{"compound": "monoclinic HfO2", "system": "Cu–In defect pair (Cu_i–In_Hf), charge 0, atom: O with 1 Cu at 2.05 Å, 3 Hf at 2.18 to 2.28 Å and 1 In at 2.31 Å, 2.1 Å from the defect", "method": "r2SCAN meta-GGA", "QTAIM atomic charge of O in the ground state [e]": -1.33, "O Bader charge variation ΔQ with respect to the perfect lattice [e]": 0.03}